Calculated properties

compound, case, method, remark, reactant adsorption energy (negative if bound) [eV], ΔE_rxn from isolated reactants to product [eV], product energy relative to the separated reactants at the best site found [eV]
α-cristobalite SiO2(101) with 4.9 single silanols per nm², "etch step (*O)2SiF2 + NH3(g) → (*O)SiF2(NH2) + *OH (NH3 breaking the Si-O back bond; once the site has reacted with 1 HF), 1.63 nm² cell", r²SCAN+rVV10, not checked against measurements, -0.71, 0.22, 0.11